r²SCAN gives a (112̄0)-oriented surface of rhombohedral GaPtSc₄Zn₂ [No. 166] (outermost layer GaPtSc4Zn2, subsurface GaPtSc4Zn2) a half the trace of the surface stress tensor (tensile positive) of 1.6 N/m. r2SCAN+rVV10 with HSE06 band edges gives a Cd monovacancy (V(Cd)) in orthorhombic ordered Hg₀.₂₅Cd₀.₇₅Se [No. 31] (Wyckoff site 4b, x = 0.25, y = 0.67, z = 0.0, growth conditions minimizing the defect formation energy) an energy of formation for net charge -2 with the electron chemical potential at the VBM of 2.86 eV. HSE06 predicts that the vacancy–Al complex (V(La)–Al(La)) in hexagonal lanthana [No. 164] (remark: Al_La–v_La can rearrange into a lower defect) has a binding energy of the complex for E_F = E_v + E_g/2 (positive = bound) of 0.26 eV and a binding energy of the complex for n-type limit, E_F = E_c (positive = bound) of -0.21 eV. r2SCAN+rVV10 with HSE06 band edges gives a substitutional K impurity at the Ba site (K(Ba)) in hexagonal barium telluride [No. 194] (growth conditions giving the lowest defect formation energy) (remark: further charges may be stable) a defect formation energy E^f for a mid-gap Fermi level of -0.11 eV.